First-principles data

Q: What does HISS give for V_O with 2 added H near the a-Al2O3/a-InGaZn4O7 interface (d_int = 0.7 Å (in a-Al2O3, from interface #1)) (remark: one site in one model; a metastable level in HSE06; the same calculation in HSE06 missed its lab check)?
A: The (+1/0) charge transition level above the a-InGaZn4O7 VBM is 0.71 eV.